Calculated properties

With PET-OMat-S (machine-learned potential), we obtain for NaLiSb2F12 (R-3m) (+1.6% equibiaxial strain in (10-10)) a strain energy per atom of 1.005 meV atom⁻¹ and a ⟨σ_∥⟩ (tension positive) of 0.577 GPa. With AM05, we obtain for niobium monophosphide (I4_1md) (+3% biaxial strain parallel to (110), zero out-of-plane strain) a strain energy per atom of 39.65 meV atom⁻¹ and a ⟨σ_∥⟩ (tension positive) of 12.91 GPa. Calculations on ordered In0.625Ga0.375Se (P3m1) (+3.6% shear, axes [0001] and [1-100]) with LDA yield a strain energy per atom of 0.934 meV atom⁻¹ and a shear stress component of 0.286 GPa. With PET-OMat-S (machine-learned potential), we obtain for a 2D form of BiSb3Te6 (under an in-plane biaxial strain of +1%) a strain energy per atom of 1.341 meV atom⁻¹ and a mean in-plane stress (σ_xx + σ_yy)/2 (negative in compression) of 0.635 N/m.